{"compound": "SnPbCl2I2", "space_group": "P-1", "method": "HLE17", "effective mass of electrons [m₀]": 0.58}
{"compound": "calcium tin oxide", "space_group": "R-3", "system": "uniaxial strain ∥ [11-20]: -3%, transverse dimensions constant", "method": "PBEsol", "strain energy per atom [meV atom⁻¹]": 9.219, "uniaxial stress (+ tensile, − compressive) [GPa]": -7.460}
{"compound": "MgZnS2", "space_group": "P3m1", "method": "PET-OMat-S (machine-learned potential)", "mean phonon thermal conductivity κph at a temperature of 300 K [W/mK]": 14.11, "in-plane (⊥ c) lattice thermal conductivity at 300 K [W/mK]": 14.85, "κL along the c axis at 300 K [W/mK]": 12.61, "average lattice thermal conductivity of the isotopically pure crystal at 300 K [W/mK]": 14.65}
{"compound": "AgHg2BS4", "space_group": "I-4", "system": "on the lattice of AgHg2BSe4", "method": "HSE06", "theoretical direct band gap [eV]": 0.898}